DFT results

Compound; System; Method; Remark; Fragmentation energy into adsorbed clusters of 3 and 2 atoms [eV]
a 5-atom Cu cluster on bare InP(110); lowest form found, unreacted with the surface; rev-vdW-DF2; "the same calculation in r2SCAN+rVV10 missed its lab check; may include a change of the surface itself; an atom lies within the surface; includes a change of depth between the clusters; rests on an intact structure that is metastable against reacting with the surface"; 0.26